Calculated properties

The (110) surface of Mg2SeTe (P4/mmm) (17.1 Å film) was studied in HSE, where its valence band maximum below the vacuum level equals 5.60 eV.
monoclinic Ga2Ge2O7 (#14) was studied in r2SCAN+rVV10, where its computed maximum bandgap in the neighbourhood of the Fermi energy equals 3.359 eV and its computed occupied-unoccupied gap equals 3.359 eV.
A neutral Pt vacancy (site 3 of 3) in Pt5NiGe4 (Amm2) (30-atom cell, from the pure elements) was studied in r²SCAN, where its ΔEf equals 1.08 eV.
The (100) surface of K4OBr2 (I4/mmm) (10.2 Å film) was studied in r²SCAN, where its computed band gap Eg equals 1.48 eV.